Calculated properties

Crystal, Case, Theory, Remark, Result
Ag_Al at the Σ5 (310)[001] STGB in L1₂ Al3Sc, "solute at the most compressed Al site of the GB, 1 atom per 1.06 nm²", DFT-r2SCAN, not checked against measurements, E_seg relative to a substitutional site in bulk Al3Sc (negative if bound) -0.12 eV
"P in place of Sc at the Al3Sc(111)/SiC(111) (3C polytype, Si-terminated) coincidence interface", "solute coverage 1 atom per 1.16 nm², 4:13 coincidence cell, 13.9° rotation, SiC strained 4.1% and 4.1%", DFT-PBEsol, "not checked against measurements; an idealized interface, with no sites tried inside the SiC", "segregation energy at the most stable site, relative to a substitutional site in bulk Al3Sc (negative = favorable segregation) -1.99 eV"
W substituting for Al at the coincidence interface of Al3Sc(111) with Ru(0001), "substituting for Al 1.1 Å from the interface plane, one solute atom per 0.87 nm², matched at 3:13 surface cells, rotated by 16.1°, Ru strained by 2.7% and 2.7%", DFT-r2SCAN, "not checked against measurements; an idealized interface, with no sites tried inside the Ru", E_seg relative to a substitutional site in bulk Al3Sc (negative if bound) 0.04 eV
"Mn_Al substitutional defect at the coincidence-site interface of Al3Sc(111) and TiN(111), the latter Ti-terminated", "solute coverage 1 atom per 0.87 nm², 1:4 coincidence cell, 0° rotation, TiN strained -3.4% and -3.4%", RPBE, "not checked against measurements; an idealized interface, with no sites tried inside the TiN", "segregation energy at the most stable site, relative to a substitutional site in bulk Al3Sc (negative = favorable segregation) 0.18 eV"
"Al-site W at the commensurate Al3Sc(111)/TaN(0001) heterointerface, with TaN in the WC structure type and Ta-terminated", "solute coverage 1 atom per 0.87 nm², 1:4 coincidence cell, 0° rotation, TaN strained -1.6% and -1.6%", RPBE, "not checked against measurements; an idealized interface, with no sites tried inside the TaN", "segregation energy at the most stable site, relative to a substitutional site in bulk Al3Sc (negative = favorable segregation) 0.07 eV"